Calculated properties

Within PBEsol+D3(BJ), ordered K0.5Li0.5F in C2/m (remark: doubtful: the cell and its end members may not have kept one structure) is found to have an E_mix (ref. KF and LiF, both Fm-3m) of 114.0 meV per atom.